Computed values

[r²SCAN] interstitial N at the coincidence interface of B20 CoSi(001) with N-terminated TiN(111), energetically preferred site, 1.15 nm² of interface per solute atom, 6:15 surface cells matched at 0°, mismatch strain of 1.5% and -2.4% taken up by TiN (remark: an idealized interface, with no sites tried inside the TiN; may not be fully relaxed; the host has moments that may be an artifact; the interface was relaxed in a higher electronic state): smallest N-Si spacing around the N solute = 1.74 angstrom, smallest N-Co spacing around the N solute = 1.91 angstrom, net Bader charge of the N solute = -2.02 e, V_Vor(N solute) = 8.9 Å3
[r²SCAN] interstitial N solute at the [001] Σ5 (210) symmetric tilt grain boundary in C1 NiSi2, most energetically favourable site, 1 impurity atom per 1.30 nm²: smallest N-Si spacing around the N solute = 1.78 angstrom, smallest N-Ni spacing around the N solute = 2.07 angstrom, net Bader charge of the N solute = -2.29 e, V_Vor(N solute) = 10.8 Å3